First-principles data

When the (11-3) surface of triclinic Ti2ON2 (space group #1) is calculated with DFT (r2SCAN), the surface energy per unit area is 1.20 J/m².

When the (100) surface of zinc-blende manganese(II) oxide is calculated with r2SCAN+U, the surface energy per unit area is 1.12 J/m².

We ran r2SCAN+rVV10 on the (10-1) surface of monoclinic Ru2OBr2Cl4 (space group #12) and found that its surface energy per unit area is 0.17 J/m².

We ran DFT (r2SCAN) on the (111) surface of monoclinic La2HfO5 (space group #15) and found that its surface energy per unit area is 1.20 J/m².

We ran DFT (r2SCAN) on the (10-10) surface of hexagonal FeN (iron mononitride) (space group #186) and found that its surface energy per unit area is 1.57 J/m².

When the (110) surface of chalcopyrite-ordered GaSb0.5As0.5 is calculated with r2SCAN+rVV10, the surface energy per unit area is 0.75 J/m².

When the (201) surface of orthorhombic YCo4Si (space group #65) is calculated with DFT (r2SCAN), the surface energy per unit area is 1.93 J/m².

When the (221) surface of cubic Co3Pt (space group #221) is calculated with DFT (r2SCAN), the surface energy per unit area is 2.27 J/m².

When the (110) surface of orthorhombic Cu4SiTe4 (space group #17) is calculated with DFT (r2SCAN), the surface energy per unit area is 0.07 J/m².

When the (310) surface of tetragonal Zr2Co2In (space group #127) is calculated with DFT (r2SCAN), the surface energy per unit area is 1.82 J/m².

When the (112) surface of tetragonal Fe5BeB2 (space group #140) is calculated with DFT (r2SCAN), the surface energy per unit area is 2.79 J/m².

We ran DFT (r2SCAN) on the (2-1-11) surface of trigonal Cr2Te3 (chromium(III) telluride) (space group #163) and found that its surface energy per unit area is 0.57 J/m².

We ran DFT (r2SCAN) on the (111) surface of BaCO3 (space group Pmmn) and found that its surface energy per unit area is 0.51 J/m².

We ran DFT (r2SCAN) on the (0001) surface of rhombohedral CuAuGa2Al2 (space group #166) and found that its surface energy per unit area is 1.03 J/m².

We ran r2SCAN+rVV10 on the (011) surface of monoclinic SnGeSeS (space group #11) and found that its surface energy per unit area is 0.38 J/m².

We ran r2SCAN+rVV10 on the (001) surface of tetragonal AgHg2InSe4 (space group #121) and found that its surface energy per unit area is 0.24 J/m².

We ran DFT (r2SCAN) on the (0001) surface of rhombohedral Al3VO7 (space group #146) (remark: may be polar) and found that its surface energy per unit area is 1.66 J/m².

When the (111) surface of tetragonal Nb4V3Mn11 (space group #123) is calculated with DFT (r2SCAN), the surface energy per unit area is 2.13 J/m².

We ran DFT (r2SCAN) on the (0001) surface of trigonal GaGe2Te (space group #164) and found that its surface energy per unit area is 0.03 J/m².

When the (101) surface of tetragonal Li6Ta4Mn5H30 (space group #82) (no spin) is calculated with DFT (r2SCAN), the surface energy per unit area is 0.99 J/m².

When the (0001) surface of hexagonal Ca3SiO5 (tricalcium silicate) (space group #186) is calculated with DFT (r2SCAN) (remark: may be polar), the surface energy per unit area is 1.41 J/m².

When the (103) surface of tetragonal CO2 (carbon dioxide) (space group #136) is calculated with DFT (r2SCAN), the surface energy per unit area is 0.06 J/m².

When the (100) surface of Cu2RhIrRe2S8 (space group I-4) is calculated with DFT (r2SCAN), the surface energy per unit area is 0.89 J/m².

When the (10-10) surface of hexagonal Ca3Si4 (space group #176) is calculated with DFT (r2SCAN) (remark: may be polar), the surface energy per unit area is 0.98 J/m².

When the (20-1) surface of triclinic Ti6Ni5Ga (space group #2) is calculated with DFT (r2SCAN), the surface energy per unit area is 1.81 J/m².

We ran DFT (r2SCAN) on the (101) surface of monoclinic Na2BeO2 (sodium beryllate) (space group #12) and found that its surface energy per unit area is 0.59 J/m².

We ran DFT (r2SCAN) on the (221) surface of cubic FeRu (space group #221) and found that its surface energy per unit area is 2.89 J/m².

When the (331) surface of cubic Rh2Si (space group #225) is calculated with DFT (PBEsol), the surface energy per unit area is 2.16 J/m².

We ran DFT (r2SCAN) on the (01-15) surface of rhombohedral TaRe2C2 (space group #166) and found that its surface energy per unit area is 3.50 J/m².

We ran r2SCAN+rVV10 on the (1-10) surface of triclinic CdBr2Cl3 (space group #2) and found that its surface energy per unit area is 0.20 J/m².

When the (10-10) surface of trigonal Mn4Ta2O9 (space group #165) is calculated with r2SCAN+U, the surface energy per unit area is 1.01 J/m².

When the (101) surface of tetragonal LiGaO2 (lithium gallate) (space group #122) is calculated with r2SCAN+rVV10, the surface energy per unit area is 1.62 J/m².